DFT results

TaWC2 in Pmm2, +2% biaxial strain in the (001) plane, other dimensions held
functional: DFT-r2SCAN
mean nearest-neighbour distance: 2.246 Å
shortest C–neighbor distance in the first coordination shell: 2.218 Å
distance from carbon to the furthest atom in its first coordination sphere: 2.296 Å

rhombohedral Cr4Co3CuO12 in R3
functional: PBE+U
mean atomic volume: 10.1 Å³/atom